Calculated properties

Sn interstitial in a-SiO2, mean over the most stable site of each cell / DFT-r2SCAN (remark: not checked against measurements; a learned potential made the glass) / transition level ε(2+/+) measured from the VBM 2.46 eV / transition level ε(+/0) measured from the VBM 3.57 eV